Computed values

crystal, symmetry, method, ωp [eV], "vF,rms [×10⁵ m/s]", ρλ [×10⁻¹⁶ Ω m²], minimum plasma frequency [eV], maximum Drude plasma frequency [eV], resistivity × MFP along the best axis [×10⁻¹⁶ Ω m²]
Au5 Ca4 Ge2, "P2/m, #10", DFT (r2SCAN), 3.75, 5.51, 21.0, 3.43, 4.00, 19.4
Hf4 N1 O1, "P2_1/c, #14", DFT (r2SCAN), 3.16, 3.68, 19.1, 2.46, 3.84, 13.6
Nb3 Pd2 Ru3, "Pmmm, #47", DFT (r2SCAN), 5.12, 4.48, 9.06, 4.39, 5.52, 8.08
Au2 Mg7, "P-3m1, #164", DFT (r2SCAN), 6.50, 10.7, 12.9, 6.01, 6.73, 12.3